Simulation summary

Ca3AsH3 (space group Pm-3m, No. 221)
functional: r²SCAN
mass density: 1.97 g/cm³
E_hull (compound itself excluded from the hull): 294 meV per atom
E_coh: 2.95 eV/atom

Li2MgGeO4 (space group P4_122, No. 91)
functional: r²SCAN
mass density: 4.24 g/cm³
E_hull (compound itself excluded from the hull): 27 meV per atom
E_coh: 4.82 eV/atom

LiMgPtAl (space group F-43m, No. 216)
functional: r²SCAN
mass density: 7.07 g/cm³
E_hull (compound itself excluded from the hull): -3 meV per atom
E_coh: 3.92 eV/atom
density of states at the Fermi energy: 0.31 per eV per atom

ThPo (space group Pm-3m, No. 221)
functional: r²SCAN
mass density: 11.87 g/cm³
E_hull (compound itself excluded from the hull): -58 meV per atom
E_coh: 4.96 eV/atom
density of states at the Fermi energy: 0.45 per eV per atom